Calculated properties

| crystal | symmetry | functional | remark | result | experimental value |
|---|---|---|---|---|---|
| α-GaGeTe | - | vdW-DF3-opt2 | - | calculated density 5.32 g/cm3; energy above the convex hull of competing phases 1 meV/atom; N(EF) 0.01 per eV per atom | density 5.46 g/cm³ (rhombohedral, calculated from lattice parameters, X-ray) |
| Sn₄Fe | No. 123 | PBEsol+DMFT at 600 K with a fixed double counting, paramagnetic | - | DMFT bandgap Eg in the PM phase 0.0 eV; m*/m_band (DMFT) 2.40; γ per formula unit (DMFT) 29.4 mJ/(mol K²); maximum instantaneous local moment along a single axis (DMFT) 2.06 μB; maximum single-axis long-lived local moment of the paramagnetic phase from DMFT 1.28 μB | - |
| Ga₂BeSiN₄ | No. 7 | DFT-r2SCAN | - | computed bandgap energy 4.19 eV | - |
| MgSn5N4 | P-6m2 | r2SCAN+rVV10 | - | calculated density 7.01 g/cm3; energy above the convex hull of competing phases 71 meV/atom; E_coh 4.00 eV/atom; N(EF) 0.11 per eV per atom | - |
| RhMg₃O₆ | No. 206 | DFT-r2SCAN | - | maximum local magnetic moment 1.17 μB; saturation magnetisation μ_0M_s 0.00 T; energy by which FM order is favored over the best competing order -22 meV per magnetic atom | - |
| norbergite (Mg₃SiO₄F₂) | - | DFT-HSE06 | - | computed min. direct gap 7.19 eV | - |
| Mo₆In₅Fe₄NaO₃₂ | No. 1 | DFT-HSE06 | with a line 85% as strong at 623 cm⁻¹ | HSE06 frequency of the strongest IR mode 838 cm-1 | - |
| Ga₃RhP₂ | No. 36 | r2SCAN+rVV10 | - | computed bandgap energy 0.00 eV | - |